Computed values

## Rb₃SiF₇ (space group P4/mbm, tetragonal)
HSE06 results
calculated Eg (direct): 8.06 eV
calculated E_gap with SO coupling: 8.05 eV

## Pd7AuSb2 (space group I4/mmm)
r²SCAN results
Pd 4d PDOS at EF (states/eV/Pd atom): 0.25
Au 5d PDOS at EF (states/eV/Au atom): 0.20
Sb 5s PDOS at EF (states/eV/Sb atom): 0.059
Sb 5p PDOS at EF (states/eV/Sb atom): 0.42